With LAK on r2SCAN geometries, we obtain for a Ga atom (bonded to 4 O; 2.99 Å from the defect) at interstitial H (charge -1; as H on metal; nearest metals Ga at 1.6 Å, Zn at 1.8 Å, Ga at 3.0 Å, Zn at 3.2 Å and Ga at 3.3 Å) in amorphous InGaZnO4 of low density (5.24 g/cm³) (remark: such values missed their lab check; a learned potential made the glass; usually not the lowest form at this charge) a ⁷¹Ga QCC (C_Q) of 19.3 MHz.

With LAK on r2SCAN geometries, we obtain for a Ga atom (neighbours O at 1.86, 1.89, 1.95 and 2.11 Å; H at 1.70 Å; nearest metal Zn at 2.87 Å; 1.7 Å from the defect) at an O vacancy holding one H (charge -1; as H on metal; the missing O was bonded to 3 Ga and 1 Zn; nearest metals Ga at 2.0 Å, Ga at 2.2 Å, Ga at 2.4 Å, Zn at 2.4 Å and Ga at 3.0 Å) in amorphous In-Ga-Zn-O (In:Ga:Zn = 1:3:2) (remark: such values missed their lab check; a learned potential made the glass; it may ionize in a larger cell; metals trap two of the electrons, and in HSE06 such forms are almost never as stable as charge +1; includes a lasting rearrangement of the glass) a ⁷¹Ga QCC (C_Q) of 9.1 MHz and an electric-field-gradient (EFG) asymmetry η of 0.34.